## In at the Σ11 (332)[1-10] symmetric tilt grain boundary in bcc Mo, substituting on the most open Mo site, one solute atom per 0.93 nm²
DFT-r2SCAN results
remark: this method missed its lab check
dopant or impurity segregation energy, bulk Mo substitutional site as zero (negative if trapped): -0.74 eV